Calculations on the (001) surface of Bi2SSe2 (Pnma) (17.3 Å film) with PBEsol yield an electron affinity (EA) of 4.39 eV.

Calculations on CuInS₂SeSr (Cmc2₁, #36) with r2SCAN yield a volume of 21.8 Å³/atom.